According to HSE, the P_O defect in cubic O3SrTi in Pm-3m (remark: this charge state isn't settled) has a nearest-neighbour P–O distance, charge state +7 of 1.53 angstrom and a displacement of P from the lattice site in charge state +7 of 1.06 angstrom.